Task: estimate the PBEsol result for the band of the umbrella of CH3 bonded to two Al (one mode per cell) at the reacting site after the step O-SiMe3* + Al2Me6 → O-Al2Me5* + SiMe4 (earlier: SiMe3(NMe2) binds at O-H and loses NMe2 as HNMe2) on OH-terminated α-cristobalite SiO2(101) with 4.9 single Si-OH groups per nm² (1.6 nm² supercell) (remark: not checked against measurements; the product may have lower forms).
Answer: IR intensity per cell from the dynamic dipole normal to the surface 7.9 km/mol